Computed values

BaCdBi2 in I4/mmm by r²SCAN+rVV10 → electrons per atom (filled shells, Bi 6p) 4.1, band centre from the Fermi level (filled shells, Bi 6p) -2.02 eV